Calculated properties

According to LDA, SrMg5N2Sb2 [No. 139] has a Hill shear modulus of 60.50 GPa, a modulus of elasticity (Hill average) of 145.2 GPa, a maximum zone-centre vibrational frequency of the computational cell of 497.7 1/cm, a ν_VRH of 0.200, an aggregate compressional wave velocity VP of 5.953 km/s and a polycrystalline shear wave velocity of 3.645 km/s. At the PET-MAD-S 1.6 (machine-learned potential) level, LiTlGeF6 [No. 149] shows a Hill shear modulus of 13.67 GPa, a modulus of elasticity (Hill average) of 35.81 GPa, an elastic modulus C11 of 49.87 GPa, an elastic modulus C12 of 21.05 GPa, an elastic modulus C13 of 20.57 GPa and an elastic modulus C33 of 58.66 GPa. At the SevenNet-l3i5 (machine-learned potential) level, SrAg4 [No. 139] shows a Hill shear modulus of 9.35 GPa, a modulus of elasticity (Hill average) of 26.58 GPa and a ν_VRH of 0.421. According to PET-OMAD-S (machine-learned potential), CuInTeS [Cc] has a Hill shear modulus of 20.92 GPa, a modulus of elasticity (Hill average) of 56.02 GPa, a maximum zone-centre vibrational frequency of the computational cell of 295.6 1/cm, an excess enthalpy over a mechanical mixture of I-42d CuInS2 and I-42d CuInTe2 of 17.30 meV/atom, a ν_VRH of 0.339 and an aggregate compressional wave velocity VP of 3.899 km/s.